{"compound": "a-In–Ga–Zn–O with cation ratio In:Ga:Zn = 3:1:1", "system": "O atom (bonded to 3 In and 1 Zn at 1.99 to 2.37 Å), defect-free, quenched sample 5", "method": "r2SCAN with semicore states", "remark": "such values missed their lab check; a learned potential made the glass", "nuclear quadrupole coupling constant C_Q of ¹⁷O [MHz]": -2.72}
{"compound": "amorphous Ga-Zn-O with Ga:Zn = 1:5", "system": "O atom (bonded to 1 Ga and 3 Zn; 3.32 Å from the defect) at interstitial H (charge -1; as a hydroxyl; nearest metals Zn at 2.2 Å, Zn at 2.3 Å, Zn at 2.3 Å, Zn at 2.4 Å and Zn at 2.5 Å)", "method": "LAK on r2SCAN geometries", "remark": "such values missed their lab check; a learned potential made the glass; it may ionize in a larger cell; metals trap two of the electrons, and in HSE06 such forms are almost never as stable as charge +1", "nuclear quadrupole coupling constant C_Q of ¹⁷O [MHz]": 3.03}
{"compound": "amorphous In-Zn-O with In:Zn = 1:3", "system": "O atom (bonded to 4 Zn; 3.17 Å from the defect) at an O vacancy with one H 2.2 Å away (charge -1; as H on metal; the missing O was bonded to 1 In and 3 Zn; the metals nearest to the vacant site are Zn at 1.6 Å, In at 1.9 Å, Zn at 2.1 Å, Zn at 2.2 Å and Zn at 3.2 Å)", "method": "r2SCAN", "remark": "such values missed their lab check; a learned potential made the glass; the structure isn't a minimum in HSE06; it may ionize in a larger cell; metals trap two of the electrons, and in HSE06 such forms are almost never as stable as charge +1", "nuclear quadrupole coupling constant C_Q of ¹⁷O [MHz]": 3.13, "η (EFG)": 0.59}
{"compound": "amorphous In-Zn oxide (In:Zn = 5:1)", "system": "O atom (bonded to 1 In and 3 Zn; 3.21 Å from the defect) at an O vacancy holding one H (charge +1; as H on metal; the missing O was bonded to 3 In and 1 Zn; nearest metals In at 2.1 Å, In at 2.2 Å, In at 2.6 Å, Zn at 3.3 Å and In at 3.4 Å)", "method": "HSE06 on r2SCAN geometries", "remark": "such values missed their lab check; a learned potential made the glass", "nuclear quadrupole coupling constant C_Q of ¹⁷O [MHz]": 3.20}